First-principles data

RPBE gives Al substituting for Cu at the (211) twin boundary in θ-CuAl2 (1.36 at/nm² of solute) (remark: not checked against measurements; may include another fault beside the boundary) a segregation energy relative to the equivalent site in bulk CuAl₂ (negative if bound), most stable site of -0.31 eV.